* Ga at the Si site near the Si3N4-on-GaN polar-face interfaces, 5.0 Å into the amorphous Si3N4 from interface 2, the N face, (000-1), of GaN against Si3N4, at a site bonded to 4 N: DFT-HSE06 (remark: one site in one model) total spin magnetization in charge state -1 0.00 Bohr magnetons, nearest-neighbor distance of the Ga atom, to N, charge state -1 1.872 Å, IAO atomic charge of Ga for the defect in charge state -1 0.94 e
* C interstitial near the nitrided SiO2/4H-SiC interface on the polar faces, 0.6 Å into the amorphous SiO2 from interface 2, the C face, (000-1), of 4H-SiC against nitrided SiO2, bonded to 1 N + 1 O + 1 Si at charge +2, bonded to 1 N + 1 O + 2 Si at charge -2: DFT-HSE06 (remark: one site in one model) total spin magnetization in charge state -2 0.00 Bohr magnetons, nearest-neighbor distance of the C atom, to O, charge state -2 1.391 Å, IAO atomic charge of C for the defect in charge state -2 -0.14 e